compound	space group	method	average volume per atom [Å^3/atom]
NaCoPaO4	Imma, No. 74	r2SCAN+U	14
La2Co3Sn5	Ibam	r²SCAN	22
PbTmInCl6	P-31c, No. 163	r2SCAN+rVV10	32
Mg3Pt3Zn2	Immm, No. 71	r²SCAN	15
V3OF11	Pc, No. 7	r2SCAN+U+rVV10	12
Ba2PtGe	Amm2, No. 38	r²SCAN	32
Rb5LaMo4O16	P2/m, No. 10	r²SCAN	18
BaSr2SbN	P4/mmm, No. 123	r2SCAN+rVV10	29
Rb2BaNpO5	Immm, No. 71	r2SCAN+U	19
YCo3P2	C2/m, No. 12	r²SCAN	13
VWIr2	Cmmm, No. 65	r²SCAN	14
MgAgAu2	Pmmn, No. 59	r²SCAN	17
Ce(NH3)6(BH4)3	P21212, No. 18	r2SCAN+rVV10	8
MgMn4O4F6	P1, No. 1	r2SCAN+U	11
La4IrPtAu2	P2/m	r²SCAN	28
TaNb4S8	P63/mmc, No. 194	r²SCAN	19
Sr2Mn2OSe2F2	I4/mmm, No. 139	r²SCAN	18
MgHfIr2	Fm-3m, No. 225	r²SCAN	16
Pb2LaUS6	R3	r2SCAN+rVV10	28
Ca4ErO(BO3)3	Cm, No. 8	r²SCAN	12
Mo3As7	Im-3m, No. 229	r²SCAN	18
ZrIr4Ga3	P4/mmm, No. 123	r²SCAN	15
TlSe3	Aea2	r2SCAN+rVV10	28
TlMnInI4	P21/m, No. 11	r2SCAN+U+rVV10	39
LiTlTeSe3	Cmcm	r2SCAN+rVV10	25
BaCoTaO5	C2/c	r2SCAN+U	14
Rb2Ni3Te4	Fmmm, No. 69	r2SCAN+rVV10	28
CuCoSe4	P2/m, No. 10	r²SCAN	19
C9H7BrN2O	P21/c, No. 14	r2SCAN+rVV10	11
NaLi8NSe3	Pm-3m, No. 221	r²SCAN	15
LaScPt2	R-3m, No. 166	r²SCAN	22
MgAg5	P-62m, No. 189	r²SCAN	17